Simulation summary

Calculations on Br⁺ fragment ion production via e⁻ + SOBr2 → SOBr + Br⁺ + 2e⁻ in the gas phase with B2GP-PLYP-D3(BJ)//ωB97X-D3(BJ) (remark: not checked against measurements) yield a thermochemical threshold Eth(0 K) of 13.25 eV.

Calculations on Si0.5Ge0.5(100) with all dimers as OH–Si–Ge–H, alternating in orientation along the row with HSE06 ΔSCF on r2SCAN+rVV10 geometries (remark: one random arrangement of the alloy) yield an interior Si 2p3/2 BE (depth ≈ 6 Å, vs. E_vac, one-point calibration to experiment) of 103.74 eV.

With ωB97M-V//ωB97X-D3(BJ), we obtain for the gas-phase dissociation NbF⁺ → Nb⁺ + F (remark: not checked against measurements; an atom's spin-orbit lowering may be too small) a reaction energy for dissociation at 0 K of 5.26 eV.

With DD-RSH-CAM, we obtain for As_{Nb} in ferroelectric NbLiO3 in R3c, No. 161 a dNN(As–O) at q = +4 of 1.65 Å, an off-centre displacement of the As atom at charge +4 of 1.06 Å, a dNN(As–O) at q = +2 of 1.65 Å, an off-centre displacement of the As atom at charge +2 of 0.65 Å, a dNN(As–O) at q = 0 of 1.76 Å and an off-centre displacement of the As atom at charge 0 of 0.06 Å.

Calculations on a Ga atom (bonded to 5 O; 3.57 Å from the defect) at interstitial H (charge -1; as H on metal; nearest metals Ga at 1.5 Å, Ga at 2.3 Å, Ga at 3.0 Å, Ga at 3.4 Å and Ga at 3.5 Å) in am-Ga2O3 with r2SCAN meta-GGA (remark: not checked against measurements; a learned potential made the glass; usually not the lowest form at this charge; includes a lasting rearrangement of the glass; without the cell's charged background, about 0.2 eV higher per unit of positive charge; with the core hole its sign may differ) yield a Ga 1s binding energy shift without final-state effects, relative to the Ga average in the defect-free film of -0.28 eV and a Ga 1s binding energy shift in the initial-state approximation, relative to the same atom without the defect of -0.17 eV.

Calculations on O on an outer site of S in free-standing monolayer TiS3 with r2SCAN+rVV10 with spin–orbit coupling (remark: an unsure charge correction; such values missed their lab check) yield an E(0/2-) - E_VBM of 1.16 eV, an E_CBM - E(0/2-) of -0.64 eV and a position of the 0/-2 defect transition level relative to E_vac of -4.43 eV.

With r2SCAN+rVV10, we obtain for the band of the antisymmetric deformation of SiH3 bonded to Ge (4 modes per cell) at the reacting site after the step Si2H6(g) → SiH3* + SiH3* (at the two atoms of one dimer (bare Ge and bare Ge)) on otherwise H-passivated Si(001)-(2×1) surface (computational cell 2.4 nm² in area) (remark: not checked against measurements; this method's intensities are noisy on Si and Ge, and weak ones by twofold or more; the product may have lower forms) an IR intensity per cell with the field normal to the surface of 6.1 km/mol.

With r2SCAN+rVV10, we obtain for the etch step (*O)2SiF2 + H2O(g) + H2O(g) → (*O)SiF2(OH) + *OH + H2O(g) (H2O breaking the Si-O back bond, with a second H2O as the proton's relay; once the site has reacted with 1 HF) on OH-functionalized amorphous SiO2 at 4.1 OH/nm² (reacting Si: initial d(Si-F) = 1.57, 1.58 Å, d(Si-O) = 1.60, 1.61 Å, 1.61 Å bond broken, 1.45 nm² supercell) (remark: not checked against measurements; one patch of a glass that a learned potential made; one site of one small amorphous model; the surface is metastable, as it has a lower form) a simultaneous adsorption energy of both reactant molecules (below zero when bound) of -1.45 eV and a ΔE_rxn with reactants and products at infinite separation of -0.53 eV.

With r2SCAN-D4//ωB97X-D3(BJ), we obtain for the gas-phase dissociative electron attachment e⁻ + ScCl2(NEtMe) → ScCl(NEtMe)⁻ (rearranged) + Cl (remark: not checked against measurements) a thermochemical threshold Eth(0 K) of 4.53 eV.

With rev-vdW-DF2, we obtain for antiparallel bilayer HfSe2 with AbC AcB stacking (bottom-up stacking notation, uppercase anions) (remark: not checked against measurements) a VBM relative to the vacuum level above of -5.581 eV and a conduction band edge with respect to the vacuum level above the slab of -5.173 eV.

With ωB97X-D3(BJ), we obtain for gaseous SnClI3⁻ (doublet, anion of: chlorotriiodotin) a zero-point vibrational energy of 0.064 eV, a lowest harmonic vibrational frequency of 7 cm-1 and a highest normal-mode frequency (harmonic) of 324 cm-1.

Calculations on the reaction Hf-O + H2 → Hf-H + H-O of one molecule with one Hf-O bond in HfO2 in non-crystalline form (single reaction site picked for a low TS: breaking bond 2.35 Å, first shell of attacked Hf 6 O, first shell of leaving O 3 Hf, angles to the bond at leaving atom 101° and 139°) with r2SCAN+rVV10 (remark: a learned potential made the glass; other bonds change too) yield a ZPE correction to the reaction energy (from the gas-phase molecule and pristine glass) of 0.26 eV.

With r2SCAN meta-GGA, we obtain for an O atom (neighbours Ga at 1.90 Å (which has 4 O), Zn at 1.96 Å (3 O), Zn at 2.11 Å (5 O), In at 2.14 Å (5 O); 2.59 Å from the defect) at an O vacancy holding one H (charge +1; as H on metal; the missing O was bonded to 2 In and 2 Zn; nearest metals Zn at 2.0 Å, In at 2.1 Å, In at 2.4 Å, Zn at 2.6 Å and Zn at 3.1 Å) in amorphous oxide with a metal composition of In:Ga:Zn = 3:1:1 (remark: not checked against measurements; a learned potential made the glass; without the cell's charged background, about 0.2 eV higher per unit of positive charge; with the core hole its sign may differ) an O 1s binding energy shift without final-state effects, relative to the O average in the defect-free film of 0.98 eV and an O 1s binding energy shift in the initial-state approximation, relative to the same atom without the defect of 0.63 eV.

Calculations on gaseous MnCl(CO)5 (name: pentacarbonylchloromanganese) with r2SCAN-D4//ωB97X-D3(BJ) (remark: not checked against measurements) yield an adiabatic electron affinity of 1.80 eV and a vertical detachment energy (VDE) of the anion of 2.50 eV.

With ωB97M-V/C-PCM//B3LYP-D4, we obtain for the Si–Si bond-breaking reaction in H2O solution between the HF2⁻ anion and the Si(OH)-Si backbond of the H-saturated Si9 single-dimer cluster representing the Si(100) surface (3 additional explicit water molecules, 1 M etchant, associative mechanism) (remark: this method missed its lab check) a ΔG‡ at 25 °C (maximum rise in G from the reactants or any prior minimum) of 57.0 kJ/mol and a log10 of the per-bond transition state theory rate in s⁻¹ at 25 °C in 1 M etchant of 2.8.

Calculations on CHCOH(ads) on Ru(10-15) with optB88-vdW//rev-vdW-DF2 (remark: the same calculation in rev-vdW-DF2 missed its lab check) yield a binding energy to the surface (negative if bound) of -3.65 eV and a formation energy relative to CH4(g), H2O(g) and H2(g) of 1.78 eV.